Formula & System & Functional & Remark & E_seg relative to an interstitial site in bulk Cu (negative if bound) [eV] \\
\hline
C at the Σ5 (001) twist grain boundary in fcc Cu & most stable interstitial site, one solute atom per 0.64 nm² & r2SCAN & this method missed its lab check & -0.87 \\